Computed values

| Crystal | Space group | System | Theory | Migration barrier [eV] |
|---|---|---|---|---|
| Ba5SrO6 | C2/m, monoclinic | barium diffusion via vacancies, ion charge: 2, path: the easiest | HSE06 on a learned potential's paths | 1.26 |